Simulation summary

optB88-vdW//PBE0-D3(BJ) predicts that the gas-phase reaction cyclo[CH2CH2CH2CH2CH2CH2] → cyclo[CH2CH2CH2CH2CHCH] + H2 (remark: not checked against measurements) has a reaction enthalpy at 298 K of 105.1 kJ/mol.